Calculated properties

scandium indium nitride ScInN$_{2}$ (space group Pna2$_{1}$) by PBEsol, with HSE06's band energies -> magnitude of the Seebeck coefficient at an electron concentration of 10¹⁸ cm⁻³ in that model 350 μV K⁻¹, n-type density-of-states effective mass from HSE06 bands 0.46 mₑ
wurtzite aluminum nitride by PBEsol, with HSE06's band energies -> magnitude of the Seebeck coefficient at an electron concentration of 10¹⁸ cm⁻³ in that model 320 μV K⁻¹, n-type density-of-states effective mass from HSE06 bands 0.31 mₑ